Computed values

SnTiS$_4$ in Cm by PBE+D3(BJ) -> electronic density of states near the Fermi level (within about 0.4 eV) 0.197 states/eV per atom
Co$_6$Ta$_7$ mu phase, shear strain of +2.25% between the [0001] and [11$\bar{2}$0] directions by DFT (PBEsol) -> electronic density of states near the Fermi level (within about 0.4 eV) 1.022 states/eV per atom, strain-induced change in total energy 1.919 meV/atom, shear stress 1.972 GPa
Zn$_6$YKP$_5$ in I4mm by DFT (PBE) (remark: doubtful) -> electronic density of states near the Fermi level (within about 0.4 eV) 0.224 states/eV per atom
Nb$_3$HfO$_8$ in Immm by DFT (PBEsol) -> electronic density of states near the Fermi level (within about 0.4 eV) 0.533 states/eV per atom